Within r²SCAN+rVV10, Al4BSb5 (Imm2) is found to have a volume of 26.7 Å³ per atom.